Simulation summary

ωB97M-V//r2SCAN+rVV10 predicts that GaMe3 adsorbed on fluorinated monoclinic ZrO2(-111), with 18.0 F per nm² (coverage 0.75 per nm², intact) (remark: not checked against measurements; the surface is metastable, as it has a lower form; a bond of the surface opens) has an adsorption energy (negative if bound) of -0.71 eV.

HSE06-D3(BJ)//r2SCAN+rVV10 gives the reaction Li* + F* + H2(g) → Li vacancy + LiH(g) + HF(g) at a top Li atom (originally bonded to 5 F) on (100) LiF (1.18 nm² cell) (remark: r2SCAN+rVV10 missed its lab check on which materials etch) a total reaction energy per atom removed of 6.24 eV.

PBEsol on r2SCAN geometries predicts that Co diffusing interstitially in Ta4N5 in I4/m, #87 (remark: not checked against measurements; a lower path may be missing) has a 3D migration barrier of 4.50 eV and a highest saddle-point energy along the Co diffusion path relative to bulk Co of 6.63 eV.

optB88-vdW//rev-vdW-DF2 predicts that the reaction MoOCl4* + Si* → MoOCl3* + SiCl* on Mo/Si-terminated tetragonal MoSi2(110) (remark: the same calculation in rev-vdW-DF2 missed its lab check; the barrier may be too low, as DFT didn't follow the whole path) has a reaction barrier referenced to the separately adsorbed reactants of 0.84 eV.

transition-state theory on optB88-vdW//r2SCAN+rVV10 predicts that the reaction Ru(tmm)(CO)3 → Ru(tmm)(CO)2* + CO* (Ru(tmm)(CO)3 = tricarbonyl(trimethylenemethane)ruthenium) at a full inhibitor layer of pivalic acid (bound by tBuCOOH → C5H9O2* + ½ H2; 3.9 per nm²) on TiN(100) (clean surface) (1.78 nm² cell, gas at 10 Pa) (remark: not checked against measurements; from a constrained structure, not a true saddle; its electronic state is in doubt; the reference layer relaxed to a lower form; with estimated vibrations) has an Arrhenius activation energy for reaction from the adsorbed state (250 °C) of 5.83 eV and a log k (base 10, k in s⁻¹) for the surface reaction from the adsorbed state at 250 °C of -44.9.

PBEsol + defect scattering theory gives an Al vacancy in Al3Hf in I4/mmm, #139 (the 4d Al site, D022 structure) (remark: not checked against measurements) an orientationally averaged specific residual resistivity (dilute limit) of 20.0 μΩ cm per at.%.

scalar-relativistic LDA gives an isolated pair of neutral Mg and Br atoms (lowest electronic state found, relative to the separate atoms) (remark: not checked against measurements) an interaction energy ΔE_int at 0.2 Å of 8024.0 eV, an interaction energy ΔE_int at 0.25 Å of 5035.1 eV, an interaction energy ΔE_int at 0.3 Å of 3292.7 eV, an interaction energy ΔE_int at 0.35 Å of 2233.4 eV, an interaction energy ΔE_int at 0.4 Å of 1572.5 eV and an interaction energy ΔE_int at 0.45 Å of 1147.2 eV.

PBEsol ΔSCF on r2SCAN+rVV10 geometries gives a C atom (bonded to 3 C) of intact adsorbed Ru(EtCp)2 on bare W(110) (coverage 0.88 per nm²) (remark: not checked against measurements; partly dissociated, with a bond stretched by over 18%) a core-level C 1s binding-energy shift (relative to C bonded to 3 C and Ru in gaseous Ru(EtCp)2, after adding the adsorbate-free surface's work function) of -1.19 eV.

ωB97M-V//ωB97X-D3(BJ) gives the gas-phase release of a singly charged fluorine cation from TaF5⁺ to form TaF4 (remark: not checked against measurements) a dissociation energy (T = 0 K) of 10.04 eV.

r²SCAN gives cleavage along a (111) plane doped with In at Al sites in aluminum in Fm-3m, #225 (3.63 In per nm² or 1 per 4 primitive cells of the plane, neutral cell, cut between atomic planes 2.30 Å apart, with In on the relaxed surface after cleaving) an In Bader charge of -0.25 e, a shortest In-Al interatomic distance of 2.938 Å and a height h_In above the highest host surface atom of 0.83 Å.

scalar-relativistic r2SCAN predicts that the Al–P pair (neutral atoms, isolated) (lowest electronic state found) has an energy difference ΔE between the second-lowest and lowest electronic configurations found at a separation of 0.125 Å of 0.86 eV, an energy difference ΔE between the second-lowest and lowest electronic configurations found at a separation of 0.3 Å of 0.58 eV, an energy difference ΔE between the second-lowest and lowest electronic configurations found at a separation of 0.35 Å of 0.91 eV, an energy difference ΔE between the second-lowest and lowest electronic configurations found at a separation of 0.4 Å of 0.01 eV, an energy difference ΔE between the second-lowest and lowest electronic configurations found at a separation of 0.45 Å of 0.27 eV and an energy difference ΔE between the second-lowest and lowest electronic configurations found at a separation of 1.6 Å of 0.97 eV.

rev-vdW-DF2 predicts that freestanding 1T-HfSe2 monolayer with one H adatom (remark: a shallow level, mostly set by the cell's size; depends on the cell's size; one charge is never the lowest in HSE06 (negative U); such values missed their lab check) has a (+/0) defect level above the top of the valence band of 0.36 eV, a (+/0) defect level below the bottom of the conduction band of 0.21 eV and a charge-state transition energy E(+1/0) on the absolute vacuum scale of -5.33 eV.

r2SCAN molecular dynamics gives the recoil ejection of O from the surface of clean m-HfO2(-111) (kick along the outward normal to the O atom, which has 2 O-Hf bonds to the surface and is outermost, 1.31 nm² cell at 0 K) (remark: not checked against measurements) an estimated residual outward kinetic energy of O after escape, for a recoil energy of 10.97 eV of 0.33 eV and an estimated residual outward kinetic energy of O after escape, for a recoil energy of 14.09 eV of 3.71 eV.

PBEsol predicts that the band of the symmetric N-H stretch of weakly hydrogen-bonded NH2 bonded to Si (one mode per cell) at the reacting site after the step N-H* + HfCp(NMe2)3 → N-Hf(C5H5)(NMe2)2* + HNMe2 on (0001) surface of β-Si3N4 bearing 6.0 NH2 and 6.0 NH per square nanometer (1.5 nm² cell) (remark: not checked against measurements; the product may have lower forms) has an IR band intensity per simulation cell (electric field along the surface normal) of 0.0 km/mol.

HSE06 gives Ca-Ge co-doped wurtzite AlN with 12.5% Ca and 12.5% Ge on the cation sites (stress-free, one quasi-random Al36Ca6Ge6N48 cell) a c-axis longitudinal speed of sound under open-circuit conditions of 9.63 km/s.

rev-vdW-DF2 gives Sc in place of one Al atom 2.5 Å below the Al/Sc-terminated Al3Sc(111) surface a height of the scandium atom over the uppermost atoms of the pristine surface of -2.39 Å, an off-center displacement of Sc of 0.12 Å, a d_min(Sc–Al) of 2.88 Å, a shortest distance from the Sc atom to another Sc atom of 2.95 Å, a net Bader charge of Sc of 1.03 e and a maximum atomic displacement d_max in the host of 0.21 Å.